1. H loss from cyclo[CCHCH(O)CHCHCH]* to the surface, giving cyclo[CCCH(O)CHCHCH]* + H*, on Mo(321): rev-vdW-DF2 (remark: this method missed its lab check) activation barrier from the adsorbed reactant 0.21 eV
2. dissociation of Ru(cyclo[CCHCHCHCHCH])(CHD)* into Ru(CHD)* and cyclo[CCHCHCHCHCH]* on the Ru(10-15) surface, chd: 1,3-cyclohexadiene: r²SCAN+rVV10//rev-vdW-DF2 (remark: the same calculation in rev-vdW-DF2 missed its lab check) activation barrier from the adsorbed reactant 1.57 eV
3. elementary step cyclo[CH2CH2CH2CH2CH2CH]* ⟶ cyclo[CH2CH2CH2CH2CHCH]* + H* on the Si-terminated (111) facet of TiSi2 in the C54 structure: rev-vdW-DF2 (remark: this method missed its lab check) activation barrier from the adsorbed reactant 1.37 eV
4. breakdown of CFCO already adsorbed on rhodium (211) into CF* and CO*: optB88-vdW//rev-vdW-DF2 (remark: the same calculation in rev-vdW-DF2 missed its lab check) activation barrier from the adsorbed reactant 0.70 eV
5. Al–F bond cleavage in adsorbed AlF on W(110), leaving Al* and F*: RPBE//rev-vdW-DF2 activation barrier from the adsorbed reactant 1.30 eV, energy of the transition state relative to the gas-phase reactant -1.11 eV
6. *MoO(NH3)(OH) → *MoO(H2O)(NH2) on β-Mo2N(001) (Mo/N termination): rev-vdW-DF2 (remark: this method missed its lab check; only an estimate, as no saddle converged) activation barrier from the adsorbed reactant 1.37 eV
7. surface reaction CCHCHCCHO_ads → CHCHCCHO_ads + C_ads over Ir(111): optB88-vdW//rev-vdW-DF2 (remark: the same calculation in rev-vdW-DF2 missed its lab check) activation barrier from the adsorbed reactant 1.13 eV
8. fragmentation of surface-bound Al(N(CH3)2)Br2 into AlBr2 and N(CH3)2 adsorbates on the aluminum-terminated (110) facet of Al3Ta: RPBE//rev-vdW-DF2 activation barrier from the adsorbed reactant 1.02 eV, energy of the transition state relative to the gas-phase reactant -0.53 eV
9. reaction EtCpH* → (EtCp)* + H* on Ni-terminated δ-Ni2Si(100) (axes b < a < c), EtCpH: 1-ethylcyclopentadiene: RPBE//rev-vdW-DF2 activation barrier from the adsorbed reactant 0.85 eV, energy of the transition state relative to the gas-phase reactant 0.10 eV
10. SiIOC(CH3)(CHC(CH3)(O))* → acac* + SiI* on the Si-terminated PtSi(011) surface (b < a < c), acac: acetylacetonate: rev-vdW-DF2 (remark: this method missed its lab check; a much lower path may exist) activation barrier from the adsorbed reactant 1.58 eV
11. the reaction CH3CH(O)CHN(CH2)CH2* → CH3CHCHN(CH2)CH2* + O* on Si-terminated NiSi2(111): optB88-vdW//rev-vdW-DF2 (remark: the same calculation in rev-vdW-DF2 missed its lab check) activation barrier from the adsorbed reactant 1.04 eV
12. reaction Ru(C6H6)(chd)* → Ru(cyclo[CCHCHCHCHCH])(chd)* + H* on Al-terminated RuAl(100), chd: 1,3-cyclohexadiene: RPBE//rev-vdW-DF2 (remark: the barrier may be too low, as DFT didn't follow the whole path; the reactant is unbound in this method, so this means little) activation barrier from the adsorbed reactant 1.18 eV
13. the reaction CH2NH* → CHNH* + H* on Co/Si-terminated CoSi(100): optB88-vdW//rev-vdW-DF2 (remark: the same calculation in rev-vdW-DF2 missed its lab check) activation barrier from the adsorbed reactant 0.81 eV, energy of the transition state relative to the gas-phase reactant -1.10 eV
14. reaction Al(acac)(CH3)* → Al(acac)* + CH3* on Al/Ir-terminated IrAl(110), acac: acetylacetonate: RPBE//rev-vdW-DF2 activation barrier from the adsorbed reactant 0.05 eV
15. the reaction SiHCH2CHCH2* → CH2CHCH2* + SiH* on Si-terminated CoSi2(111): optB88-vdW//rev-vdW-DF2 (remark: the same calculation in rev-vdW-DF2 missed its lab check) activation barrier from the adsorbed reactant 0.79 eV
16. Al–ligand bond breaking on Al-terminated Al3Ti(110) (Al(CH3CH(CH3)O)(CH3)* → Al(CH3CH(CH3)O)* + CH3*): RPBE//rev-vdW-DF2 activation barrier from the adsorbed reactant 0.78 eV
17. reaction Co(acac)2* → Co(acac)* + acac* on Al/Co-terminated CoAl(110) precovered with 5.0 CH3 per nm², 1.6 nm² cell, acac: acetylacetonate: r²SCAN+rVV10//rev-vdW-DF2 (remark: the same calculation in rev-vdW-DF2 missed its lab check on clean surfaces' barriers; the energy of spin polarization is rev-vdW-DF2's; the layer rearranges into a higher form than its reference, and a lower one may exist; getting through the layer probably has a higher barrier; only an estimate, as no saddle converged; the slab's lower magnetic state isn't used; may be off by tenths of an eV, from the treatment of spin; may be bound too weakly, as this method favours another spin) activation barrier from the adsorbed reactant 0.80 eV
18. the reaction CH3Cl* → CH3* + Cl* on Si-terminated IrSi(011) (axes b < a < c): rev-vdW-DF2 (remark: this method missed its lab check) activation barrier from the adsorbed reactant 0.69 eV, energy of the transition state relative to the gas-phase reactant 0.21 eV
19. C–H bond scission of adsorbed CH to C* and H* on Pt(111): rev-vdW-DF2 (remark: this method missed its lab check) activation barrier from the adsorbed reactant 1.20 eV
20. CH3NCH2(ads) → CH3NCH(ads) + H(ads) on Al-terminated θ-phase CuAl2(001): RPBE//rev-vdW-DF2 activation barrier from the adsorbed reactant 1.17 eV, energy of the transition state relative to the gas-phase reactant -0.39 eV
21. reaction Al(dmap)Cl2* → AlCl2* + dmap* on Al/Ni-terminated NiAl(110), dmap: 1-dimethylamino-2-propoxide: RPBE//rev-vdW-DF2 (remark: an adsorbate has partly split; DFT didn't follow the whole path) activation barrier from the adsorbed reactant 1.16 eV
22. reaction chain-C6* → CCCCC* + C* on Ni/Si-terminated NiSi(111), chain-C6: a chain of bare carbon atoms: r²SCAN+rVV10//rev-vdW-DF2 (remark: the same calculation in rev-vdW-DF2 missed its lab check; the surface itself rearranges) activation barrier from the adsorbed reactant 2.27 eV